DFT results

Task: estimate the rSCAN result for In incorporated on the Cd sublattice in MgCdSSe in P3m1, no. 156 (1 in 9) (remark: doubtful: the moment doesn't fit the electron count, so bands are partly filled on this k-mesh).
Answer: total magnetic moment per cell 0.750 Bohr magnetons and largest atomic spin magnetic moment 0.199 Bohr magnetons

Task: estimate the rev-vdW-DF2 result for Bi incorporated on the Te sublattice (site 1 of 3) in MoWSTe$_{3}$ in P$\bar{3}$m1, no. 164 (1 in 18).
Answer: cell length a 3.433 Å, lattice parameter c 27.51 Å, average nearest-neighbor distance at the 3-coordinate dopant site 2.883 Å and volumetric strain based on volume per atom 0.042 %

Task: estimate the PBE+D3(BJ) result for W3MoSeS5Te2 in Pm.
Answer: calculated bandgap energy 0.59 eV

Task: estimate the r²SCAN result for GeCSn$_{14}$ in F$\bar{4}$3m, no. 216.
Answer: V/N 31.7 Å3/atom

Task: estimate the GGA-PBEsol result for HfTa3O8 in I4/mmm.
Answer: formation energy per atom -2.72 eV per atom

Task: estimate the GGA-PBEsol result for In$_{3}$P$_{2}$Sb in P3m1, no. 156.
Answer: lowest zone-center optical phonon frequency (negative if imaginary) 28.97 cm^-1

Task: estimate the HSE06 result for VZr$_{3}$N$_{4}$ in Cmmm, no. 65.
Answer: calculated bandgap energy 0.00 eV

Q: What does TPSS give for the (010) surface of MgZn3S3Se in Cm (5.8 Å film) (remark: doubtful: it includes the strain energy of another functional's geometry)?
A: The surface energy per unit area is 0.39 J/m^2.

Task: estimate the LDA result for the (110) WTa surface in Pm$\bar{3}$m, no. 221 (6.9 Å film).
Answer: D(E) averaged from about 0.2 eV below to about 0.2 eV above E$_{F}$ 0.938 states/eV per atom

Task: estimate the GGA-PBEsol result for a 2D form of NbScSe$_{2}$Te$_{2}$.
Answer: D(E) averaged from about 0.4 eV below to about 0.4 eV above E$_{F}$ 0.400 states/eV per atom

Task: estimate the MACE-MPA-0 (machine-learned potential) result for a sheet of ZrSnSe4 in P2/m (1 layer) (remark: doubtful: it includes the strain energy of another functional's geometry).
Answer: formation energy per atom -0.79 eV per atom

Task: estimate the GGA-PBE result for a (001)-oriented slab of Al$_{2}$Cu$_{2}$Pt (about 13 Å thick ({110} on the underlying tetragonal axes)).
Answer: cell length a 3.814 Å, b lattice parameter 8.066 Å, average distance from each atom to its closest neighbor 2.511 Å and thickness between the outermost atoms 11.82 Å

Q: What does SevenNet-0 (machine-learned potential) give for a neutral F vacancy (7-fold site) in CaHfO2F2 in R3m (24-atom cell, from the pure elements)?
A: The energy of formation is 5.98 eV.

Q: What does r²SCAN give for Sc$_{4}$O$_{3}$S$_{3}$ in R32, no. 155?
A: The formation energy per atom is -2.80 eV per atom.

Q: What does GGA-PBE give for a (001) film of CaBr2 (about 11 Å thick, with Pb for the outermost Ca)?
A: The average distance from each atom to its closest neighbor is 2.875 Å, the thickness between the outermost atoms is 8.852 Å and the substituent–host nearest-neighbor distance in the film is 2.872 Å.

Q: What does PBE+D3(BJ) give for a sheet of HfSSe in P3m1 (2 layers)?
A: The electron affinity (EA) is 5.05 eV.

Task: estimate the GGA-PBE result for 3R-niobium disulphide in R3m, no. 160 (remark: doubtful: it includes the strain energy of another functional's geometry).
Answer: formation energy per atom -1.11 eV per atom
In experiments on NbS2 (phase not stated), the formation enthalpy is -356 kJ/mol (298.15 K).

Q: What does GGA-PBEsol give for Sb incorporated on the Te sublattice in RuTiTe in F$\bar{4}$3m, no. 216 (1 in 8)?
A: The substitution energy E$_{sub}$ is 0.46 eV.

Task: estimate the GGA-PBE result for the (110) rutile tungsten(IV) oxide surface (7.0 Å film).
Answer: surface energy per unit area 1.43 J/m^2

Task: estimate the PET-OMat-S+D3(BJ) (machine-learned potential) result for a sheet of Hf2ZrS6 in C2/m (1 layer).
Answer: formation energy per atom -1.60 eV per atom

Q: What does GGA-PBE give for the (10-11) surface of hcp Rh in P63/mmc (8.3 Å film)?
A: The surface energy per unit area is 2.14 J/m^2.

Task: estimate the GGA-PBEsol result for the (11$\bar{2}$0) ordered Zr$_{0.5}$Ti$_{0.5}$N surface in P$\bar{6}$m2, no. 187 (7.6 Å film).
Answer: average distance from each atom to its closest neighbor 2.067 Å, z$_{max}$ − z$_{min}$ of the slab's atomic positions 6.195 Å and shortest interatomic distance 1.965 Å

Task: estimate the r2SCAN+SOC result for a neutral Th-site vacancy in Pt$_{2}$Th in Fd$\bar{3}$m, no. 227 (24-atom cell).
Answer: D(E) averaged from about 0.4 eV below to about 0.4 eV above E$_{F}$ 0.533 states/eV per atom

Q: What does GGA-PBE give for a neutral vanadium-site vacancy in rutile vanadium(IV) oxide in P4$_{2}$/mnm, no. 136 (24-atom cell, V-rich) (remark: doubtful: it includes the strain energy of another functional's geometry)?
A: The energy of formation is 4.54 eV.